crystal; space group; case; lab value; method; result
calcium nitride; No. 12; -; -; DD-RSH-CAM; computed smallest vertical gap relative to the band gap E_g, both from DD-RSH-CAM 0.16 eV
Sc2Te3; R-3c; no spin; -; r2SCAN+rVV10; computed E_g 0.59 eV
NbCrAs2 (niobium chromium arsenide); No. 164; -; -; r²SCAN; ΔH_f -0.55 eV atom⁻¹
Os3Fe6ScY2B6; No. 166; -; -; r²SCAN; mean atomic volume 12.0 A^3/atom
U2SiO8·2H2O; No. 70; -; -; HSE; computed E_g 4.09 eV
vanadium dioxide; No. 31; -; -; r2SCAN+U; "shear elastic modulus 96 GPa; elastic modulus 253 GPa"
intermetallic Ca3Pd2Zn9; No. 71; -; -; r2SCAN+DMFT at 600 K with a fixed double counting; magnetic-ion contribution to the states at the poorer edge of the DMFT gap (0 if there is no gap or a wide band sets it) 0.00 %
MnHf2MoN2 (manganese hafnium molybdenum nitride); No. 51; -; -; r²SCAN; bulk modulus K 218 GPa
ramsdellite manganese dioxide; No. 62; -; "density = 4.83 g/cm³ (ramsdellite, measured specific gravity); MnO2 (phase not stated): cohesive energy = 1299.1 kJ/mol (298.15 K, atomisation enthalpy at 298 K)"; r²SCAN; "density 4.87 g/cm3; energy above the convex hull of competing phases 10 meV atom⁻¹; cohesive energy per atom 4.97 eV atom⁻¹"
Sr5VSb4 (strontium vanadium antimonide); No. 2; -; -; r²SCAN; "maximum local moment m_max 1.72 μB; magnetization 0.01 T; absolute DOS spin polarization at E_F 3 %; FM stabilisation energy against the most favourable competing order -102 meV per magnetic atom"
MgHBO2; No. 5; -; -; r2SCAN+rVV10; mean atomic volume 14.8 A^3/atom
VRuAs (vanadium ruthenium arsenide); No. 189; -; -; GGA-PBEsol; "density 8.88 g/cm3; energy above the convex hull of competing phases 101 meV atom⁻¹; DOS(E_F) 1.00 per eV per atom"